{"formula": "ZnTe", "sg": "F-43m", "case": "Zr on Zn's site", "xc": "DD-RSH-CAM", "nearest-neighbour Zr–Zn distance, charge state -1 [angstrom]": 2.83, "off-centre displacement of the Zr atom at charge -1 [angstrom]": 2.57}